DFT results

At the TASK level, Al_Zr defect near the interface between amorphous ZrO₂ and the amorphous Al₂O₃ beneath it (interface 1, depth 0.7 Å into a-ZrO₂, 7 oxygen neighbors) (remark: one site in one model; shallow levels aren't counted; includes a wider rearrangement of the stack) shows a stable defect charge at EF − EV = 0, with EV that of a-ZrO₂ of 1 e and a charge state of lowest formation energy at the conduction band minimum of amorphous ZrO₂ of -1 e.